compound	symmetry	experimental value	functional	calculated band gap [eV]
tetragonal zirconium orthogermanate	I-4m2	-	LDA	3.24
cubic Na$_3$AsSe$_4$	I-43m	-	HSE06+D3(BJ)	1.35
orthorhombic diniobium pentoxide	Cmmm	Nb2O5 (U3O8 type): band gap 3.3 eV	r2SCAN	1.91
Sr2ScBiO6	C2/c	-	vdW-DF-cx	1.78